Q: What does r2SCAN give for Ga3N3OZn (space group P1)?
A: The mean Bader basin volume (Zn) is 10.7 Å³, the mean Bader basin volume (Ga) is 9.3 Å³, the mean Bader basin volume (O) is 13.1 Å³ and the mean Bader basin volume (N) is 13.7 Å³.

Q: What does r2SCAN give for Sr4AlSn3 intermetallic (space group Pmm2)?
A: The mean Bader basin volume (Sr) is 22.9 Å³, the mean Bader basin volume (Al) is 39.7 Å³ and the mean Bader basin volume (Sn) is 48.3 Å³.